DFT results

With HSE06 on r2SCAN geometries, we obtain for In2O3 (Ia-3) with Cl on 4.17% of the O sites (1.9×10²¹ cm⁻³) (periodic array of neutral dopants, at the undoped r2SCAN lattice, no spin-orbit coupling) (remark: not checked against measurements) a Fermi energy referenced to the CBM (RBA, dopant-free host, same electron density) of 1.708 eV and an electronic density of states at EF from the undoped band structure, rigidly filled with the same number of conduction electrons of 2.3e+21 per eV per cm³. With TASK on r2SCAN geometries, we obtain for heavily Te-doped Si3Ge (P-4m2) with 6.25% substitution on the Ge sublattice (7.5×10²⁰ cm⁻³) (ordered alloy, neutral dopants in a periodic supercell, undoped r2SCAN lattice parameters, without SOC) (remark: not checked against measurements; the sampled k-points may miss some valleys) a Fermi energy above the conduction band edge for jellium doping of the pure host to the same electron density of 0.623 eV. Calculations on Y-doped ZnO (P63mc, 6.25% of Zn sites substituted, 2.6×10²¹ cm⁻³) (neutral dopants arranged periodically, fixed undoped r2SCAN cell, without spin-orbit interaction) with HSE06 on r2SCAN geometries (remark: not checked against measurements) yield a Fermi energy referenced to the CBM (RBA, dopant-free host, same electron density) of 1.760 eV and an electronic density of states at EF from the undoped band structure, rigidly filled with the same number of conduction electrons of 3.1e+21 per eV per cm³. With HSE06 on r2SCAN geometries, we obtain for InAs (space group F-43m) doped with 5.6×10²⁰ cm⁻³ Se occupying 3.12% of the As sublattice (ordered neutral dopants, r2SCAN+rVV10 lattice parameters of the pristine host, spin-orbit coupling neglected) (remark: not checked against measurements) a Fermi energy referenced to the CBM (RBA, dopant-free host, same electron density) of 1.359 eV and an electronic density of states at EF from the undoped band structure, rigidly filled with the same number of conduction electrons of 3e+21 per eV per cm³. Calculations on GaAs (F-43m) with Sn on 3.7% of the Ga sites (8.1×10²⁰ cm⁻³) (periodic array of neutral dopants, at the undoped r2SCAN lattice, no spin-orbit coupling) with HSE06 on r2SCAN geometries (remark: not checked against measurements) yield a Fermi energy referenced to the CBM (RBA, dopant-free host, same electron density) of 0.765 eV and an electronic density of states at EF from the undoped band structure, rigidly filled with the same number of conduction electrons of 5.6e+21 per eV per cm³. With r2SCAN, we obtain for 0.463 at.% Bi-substituted Ge (Fd-3m, impurity density 2.0×10²⁰ cm⁻³) (periodically repeated neutral dopants, lattice constants fixed at the undoped r2SCAN values, no SOC, L-point conduction band edge) (remark: not checked against measurements; the sampled k-points may miss some valleys) an EF − E_CBM of 0.205 eV. With HSE06 on r2SCAN geometries, we obtain for β-Ga2O3 (C2/m) with Ta on 4.17% of the Ga sites (1.6×10²¹ cm⁻³) (periodic array of neutral dopants, site beside 6 O, at the undoped r2SCAN lattice, no spin-orbit coupling) (remark: not checked against measurements) a Fermi energy above the conduction band edge for jellium doping of the pure host to the same electron density of 1.434 eV. With LAK on r2SCAN geometries, we obtain for F-doped In2O3 (Ia-3, 4.17% of O sites substituted, 1.9×10²¹ cm⁻³) (neutral dopants arranged periodically, fixed undoped r2SCAN cell, without spin-orbit interaction) (remark: not checked against measurements) an EF − E_CBM of 1.647 eV. With LAK on r2SCAN geometries, we obtain for β-Ga2O3 (C2/m) containing Ge_Ga defects at 9.5×10²⁰ cm⁻³ (2.5% of all Ga sites) (neutral dopant in a periodic supercell, site coordinated by 4 O, undoped r2SCAN lattice parameters, Cs site symmetry, without SOC) (remark: not checked against measurements; another form is close in energy, and other methods may prefer it) an EF − E_CBM of 1.016 eV. Calculations on β-Ga2O3 (C2/m) containing Si_Ga defects at 9.5×10²⁰ cm⁻³ (2.5% of all Ga sites) (ordered array of neutral impurities, 4 nearest-neighbor O, pure host's r2SCAN lattice, spin-orbit coupling neglected) with TASK on r2SCAN geometries (remark: not checked against measurements) yield a Fermi energy above the conduction band edge for jellium doping of the pure host to the same electron density of 0.976 eV. With HSE06 on r2SCAN geometries, we obtain for Si-doped ZnO (P63mc, 2.78% of Zn sites substituted, 1.2×10²¹ cm⁻³) (neutral dopants arranged periodically, fixed undoped r2SCAN cell, without spin-orbit interaction) (remark: not checked against measurements) a Fermi energy referenced to the CBM (RBA, dopant-free host, same electron density) of 1.663 eV and an electronic density of states at EF from the undoped band structure, rigidly filled with the same number of conduction electrons of 2.9e+21 per eV per cm³. Calculations on H-doped In2O3 (Ia-3, 9.5×10²⁰ cm⁻³, 2.08% of O sites substituted) (neutral dopants arranged periodically, fixed undoped r2SCAN cell, without spin-orbit interaction) with LAK on r2SCAN geometries (remark: not checked against measurements) yield a Fermi energy referenced to the CBM (RBA, dopant-free host, same electron density) of 1.172 eV and an electronic density of states at EF from the undoped band structure, rigidly filled with the same number of conduction electrons of 1.6e+21 per eV per cm³. With r2SCAN, we obtain for ZnO (P63mc) with F on 6.25% of the O sites (2.6×10²¹ cm⁻³) (periodic array of neutral dopants, at the undoped r2SCAN lattice, no spin-orbit coupling) (remark: not checked against measurements) an EF − E_CBM of 1.729 eV. With TASK on r2SCAN geometries, we obtain for heavily tellurium-doped Si3Ge (P-4m2) with 12.5% germanium-site substitution (1.5×10²¹ cm⁻³) (ordered alloy, neutral dopants in a periodic supercell, undoped r2SCAN lattice parameters, without SOC) (remark: not checked against measurements; the sampled k-points may miss some valleys) a Fermi energy above the conduction band edge for jellium doping of the pure host to the same electron density of 0.822 eV. Calculations on GaN (P63mc) with Sn on 1.39% of the Ga sites (6.1×10²⁰ cm⁻³) (periodic array of neutral dopants, at the undoped r2SCAN lattice, no spin-orbit coupling) with TASK on r2SCAN geometries (remark: not checked against measurements) yield an EF − E_CBM of 0.883 eV. Calculations on In2O3 (Ia-3) with Sn on 6.25% of the In sites (1.9×10²¹ cm⁻³) (periodic array of neutral dopants, site beside 6 O, at the undoped r2SCAN lattice, site symmetry -3, no spin-orbit coupling) with LAK on r2SCAN geometries (remark: not checked against measurements; another form is close in energy, and other methods may prefer it) yield an EF − E_CBM of 1.662 eV. Calculations on β-Ga2O3 (C2/m) with substitutional Hf_Ga at a concentration of 1.6×10²¹ cm⁻³ (4.17% of Ga sites) (neutral dopant in a periodic supercell, site coordinated by 6 O, undoped r2SCAN lattice parameters, Cs site symmetry, without SOC) with LAK on r2SCAN geometries (remark: not checked against measurements) yield a Fermi energy referenced to the CBM (RBA, dopant-free host, same electron density) of 1.339 eV and an electronic density of states at EF from the undoped band structure, rigidly filled with the same number of conduction electrons of 2.3e+21 per eV per cm³. With TASK on r2SCAN geometries, we obtain for SiGe (space group F-43m) doped with 7.3×10²⁰ cm⁻³ Bi occupying 3.12% of the Ge sublattice (ordered alloy, neutral dopants in a periodic supercell, undoped r2SCAN lattice parameters, without SOC) (remark: not checked against measurements) an EF − E_CBM of 0.210 eV. Calculations on Sc-doped ZnO (P63mc, 2.78% of Zn sites substituted, 1.2×10²¹ cm⁻³) (neutral dopants arranged periodically, fixed undoped r2SCAN cell, without spin-orbit interaction) with LAK on r2SCAN geometries (remark: not checked against measurements) yield a Fermi energy above the conduction band edge for jellium doping of the pure host to the same electron density of 1.185 eV. With r2SCAN, we obtain for InP (space group F-43m) doped with 6.1×10²⁰ cm⁻³ Sn occupying 3.12% of the In sublattice (ordered neutral dopants, r2SCAN+rVV10 lattice parameters of the pristine host, spin-orbit coupling neglected) (remark: not checked against measurements; the Fermi level is uncertain; the sampled k-points may miss some valleys) an EF − E_CBM of 0.952 eV. With LAK on r2SCAN geometries, we obtain for InAs (space group F-43m) doped with 5.6×10²⁰ cm⁻³ S occupying 3.12% of the As sublattice (ordered neutral dopants, r2SCAN+rVV10 lattice parameters of the pristine host, spin-orbit coupling neglected) (remark: not checked against measurements; the sampled k-points may miss some valleys) an EF − E_CBM of 1.207 eV. With TASK on r2SCAN geometries, we obtain for GaAs (space group F-43m) doped with 8.1×10²⁰ cm⁻³ Se occupying 3.7% of the As sublattice (neutral dopants arranged periodically, fixed undoped r2SCAN cell, without spin-orbit interaction) (remark: not checked against measurements; the Fermi level is uncertain; the sampled k-points may miss some valleys) an EF − E_CBM of 0.760 eV. With r2SCAN, we obtain for As-doped 4H-SiC (P6₃mc, 0.781% of Si sites substituted, 3.8×10²⁰ cm⁻³) (ordered neutral k-site dopants, 4 C neighbors, undoped-host lattice (r2SCAN), site sym. 3m, w/o SOC) (remark: not checked against measurements; another form is close in energy, and other methods may prefer it; the Fermi level is uncertain) an EF − E_CBM of 0.200 eV. Calculations on H-doped In2O3 (Ia-3, 4.17% of O sites substituted, 1.9×10²¹ cm⁻³) (neutral dopants arranged periodically, fixed undoped r2SCAN cell, without spin-orbit interaction) with TASK on r2SCAN geometries (remark: not checked against measurements) yield a Fermi energy above the conduction band edge for jellium doping of the pure host to the same electron density of 1.611 eV. With TASK on r2SCAN geometries, we obtain for 4H-SiC (P63mc) with N on 2.08% of the C sites (1.0×10²¹ cm⁻³) (periodic array of neutral dopants, site beside 4 Si (quasi-cubic), at the undoped r2SCAN lattice, site symmetry 3m, no spin-orbit coupling) (remark: not checked against measurements; another form is close in energy, and other methods may prefer it) an EF − E_CBM of 0.396 eV. With r2SCAN, we obtain for O-doped GaN (P63mc, 2.78% of N sites substituted, 1.2×10²¹ cm⁻³) (neutral dopants arranged periodically, fixed undoped r2SCAN cell, without spin-orbit interaction) (remark: not checked against measurements) an EF − E_CBM of 1.297 eV. Calculations on rhombohedral InGaZnO4 (R3m) with Ta substituting for 25% of the Ga (3.1×10²¹ dopants per cm³) (crystalline, Ga and Zn in distinct layers, ordered neutral dopants, lattice constants fixed at pristine r2SCAN values, SOC neglected) with LAK on r2SCAN geometries (remark: not checked against measurements; dopant states pin the Fermi level, so the carrier count is an estimate) yield an EF − E_CBM of 2.081 eV. With TASK on r2SCAN geometries, we obtain for 0.781 at.% As-substituted Ge (Fd-3m, impurity density 3.4×10²⁰ cm⁻³) (periodically repeated neutral dopants, lattice constants fixed at the undoped r2SCAN values, no SOC, L-point conduction band edge) (remark: not checked against measurements; the Fermi level is uncertain; the sampled k-points may miss some valleys) an EF − E_CBM of 0.277 eV. With LAK on r2SCAN geometries, we obtain for As-doped 4H-SiC (P6₃mc, 1.56% of Si sites substituted, 7.6×10²⁰ cm⁻³) (ordered neutral k-site dopants, 4 C neighbors, undoped-host lattice (r2SCAN), site sym. 3m, w/o SOC) (remark: not checked against measurements; another form is close in energy, and other methods may prefer it) a Fermi energy referenced to the CBM (RBA, dopant-free host, same electron density) of 0.284 eV and an electronic density of states at EF from the undoped band structure, rigidly filled with the same number of conduction electrons of 5.8e+21 per eV per cm³. With LAK on r2SCAN geometries, we obtain for Bi-doped 3C-SiC (F-43m, 4.5×10²⁰ cm⁻³, 0.926% of C sites substituted) (neutral dopants arranged periodically, fixed undoped r2SCAN cell, without spin-orbit interaction) (remark: not checked against measurements) a Fermi energy referenced to the CBM (RBA, dopant-free host, same electron density) of 0.295 eV and an electronic density of states at EF from the undoped band structure, rigidly filled with the same number of conduction electrons of 2.4e+21 per eV per cm³. With LAK on r2SCAN geometries, we obtain for SiGe (space group F-43m) doped with 7.3×10²⁰ cm⁻³ P occupying 3.12% of the Si sublattice (ordered alloy, neutral dopants in a periodic supercell, undoped r2SCAN lattice parameters, without SOC) (remark: not checked against measurements) an EF − E_CBM of 0.203 eV. Calculations on Sn-doped In2O3 (Ia-3, 9.5×10²⁰ cm⁻³, 3.12% of In sites substituted) (periodically repeated neutral dopants, site with 6 O neighbors and point symmetry -3, r2SCAN lattice constants of the pristine host, no SOC) with r2SCAN (remark: not checked against measurements; another form is close in energy, and other methods may prefer it) yield a Fermi energy referenced to the CBM (RBA, dopant-free host, same electron density) of 1.207 eV and an electronic density of states at EF from the undoped band structure, rigidly filled with the same number of conduction electrons of 1.6e+21 per eV per cm³.